Calculations on ordered Hg0.25Mg0.75Te in Amm2 ([001] axis strained uniaxially by +1%) with DFT (r2SCAN) yield a lowest zone-center optical phonon frequency (negative if imaginary) of 23.88 cm⁻¹.